Simulation summary

When the MnAu(100) surface in P4/mmm (top layer Au, then Mn) is calculated with r²SCAN, the work function Φ is 4.66 eV. When the YRh3O6(100) surface in Cmmm (top layer 2 O, then 2 Rh) is calculated with r²SCAN, the work function Φ is 5.46 eV. When the TmAu3(010) surface in Pmmn (top layer a half-occupied layer of Au, then TmAu) is calculated with r²SCAN, the work function Φ is 4.40 eV. We ran r²SCAN on the (001) surface plane of BaSi (barium monosilicide) in Cmcm (top layer a half-occupied layer of BaSi, then BaSi) and found that its work function Φ is 2.40 eV. When the Gd3Co2Ge4(010) surface in C2/m (top layer Gd3Co2Ge4, then Gd3Co2Ge4) is calculated with r²SCAN, the work function Φ is 3.82 eV. When the (100) surface of MnFeCuGe2 in Pmma (ending in half a plane of FeGe2 over MnCu) is calculated with r²SCAN, the work function Φ is 4.45 eV. We ran r²SCAN on the Ca2PdAuAs2(10-10) surface in P-6m2 (top layer a half-occupied layer of PdAs, then AuAs) and found that its work function Φ is 4.93 eV. When the Ti2GaC MAX phase(0001) surface in P63/mmc (top layer Ga, then Ti) is calculated with r²SCAN, the work function Φ is 4.48 eV.